With r2SCAN, we obtain for La3BeScS7 in P63 (at 300 K) a phonon frequency below which 50% of the heat is carried of 39 cm⁻¹ and a phonon frequency below which 90% of the heat is carried of 177 cm⁻¹.
With r²SCAN+rVV10, we obtain for Ba6Te3Se2S in C2/m, monoclinic a cV(298 K) of 0.210 J/(g K).
With r²SCAN and r²SCAN+rVV10, we obtain for Al2GeTe4 in I-4, tetragonal a highest polar LO phonon frequency of 329 cm⁻¹.
With HSE06 with spin–orbit coupling, we obtain for CB electrons in WSe2 in P-6m2, hexagonal a 900 K Seebeck coefficient when doped to 1e+18 carriers per cubic centimeter of -718 μV/K, a 900 K Seebeck coefficient when doped to 1e+19 carriers per cubic centimeter of -521 μV/K, a 900 K Seebeck coefficient when doped to 1e+20 carriers per cubic centimeter of -326 μV/K and a 900 K Seebeck coefficient when doped to 1e+21 carriers per cubic centimeter of -153 μV/K.